Simulation summary

According to r²SCAN+rVV10, HfSiTe4 (Cmc2_1) has a heat of formation of -0.5 eV/atom.
According to r²SCAN+rVV10, EuH2 (Pnma) has a heat of formation of -0.7 eV/atom.
At the r2SCAN meta-GGA level, Al2ScLu (Fm-3m) shows a heat of formation of -0.4 eV/atom.
At the DFT (PBE) level, FeCuF6 (R32) shows a heat of formation of -1.8 eV/atom.
According to r²SCAN+rVV10, Ca2BN (C2/m) has a heat of formation of -0.8 eV/atom.
At the r2SCAN meta-GGA level, AgF (F-43m) shows a heat of formation of -1.0 eV/atom. Experiment gives AgF (NaCl type, Fm-3m) a formation enthalpy of -48.5 kcal/mol, or -1.05 eV/atom (298 K).
According to r2SCAN meta-GGA, BiCuS2 (P3m1) has a heat of formation of -0.3 eV/atom. In experiments on BiCuS2 (Pnma), the formation enthalpy is -138.2 kJ/mol (298 K, EMF).
At the HSEsol level, SrP (P-62m) shows a heat of formation of -1.2 eV/atom.